Calculated properties

Formula & Symmetry & Theory & Result \\
\hline
ScNiAs$_{2}$ & P4/nmm, #129 & r2SCAN & average net Bader charge per Sc atom 1.61 e; average net Bader charge per Ni atom -0.08 e; average net Bader charge per As atom -0.77 e \\
BiNi4O8 & R-3 & r²SCAN+U & average net Bader charge per Bi atom 2.50 e; average net Bader charge per Ni atom 1.42 e; average net Bader charge per O atom -1.02 e \\
C14H12Cl2N2O & P-1 & r²SCAN+rVV10 & average net Bader charge per C atom 0.24 e; average net Bader charge per H atom 0.07 e; average net Bader charge per O atom -1.22 e; average net Bader charge per N atom -1.29 e; average net Bader charge per Cl atom -0.25 e \\
LiNi$_{3}$Si & Cmcm, #63 & r2SCAN & average net Bader charge per Li atom 0.82 e; average net Bader charge per Ni atom -0.36 e; average net Bader charge per Si atom 0.24 e \\
gadolinium monosilicide (GdSi) & Pnma, #62 & r2SCAN & average net Bader charge per Gd atom 1.31 e; average net Bader charge per Si atom -1.31 e \\
SmPdAl & Pnma, #62 & r2SCAN & average net Bader charge per Sm atom 1.43 e; average net Bader charge per Pd atom -2.27 e; average net Bader charge per Al atom 0.84 e \\
orthorhombic lithium copper vanadate & - & r²SCAN+U & average net Bader charge per Li atom 0.91 e; average net Bader charge per Cu atom 1.27 e; average net Bader charge per V atom 2.27 e; average net Bader charge per O atom -1.11 e \\
Ca$_{2}$Ni$_{15}$Zn$_{2}$ & R$\bar{3}$m, #166 & r2SCAN & average net Bader charge per Ca atom 1.37 e; average net Bader charge per Ni atom -0.22 e; average net Bader charge per Zn atom 0.30 e \\